Simulation summary

1. VHBrCl6 [P1]: r²SCAN+rVV10 shifted to the HSE06 gap refractive index at 589 nm nearly normal to the ac plane 1.89, index of refraction at 13° to the a-axis for a wavelength of 589 nm 2.11, refractive index for 589 nm light polarised parallel to the c-axis 2.84
2. C8H4ClNO2 [Pna2_1]: r²SCAN+rVV10 shifted to the HSE06 gap n (E ∥ a, λ = 589 nm) 1.99, refractive index along the b axis at 589 nm 1.94, refractive index for 589 nm light polarised parallel to the c-axis 2.05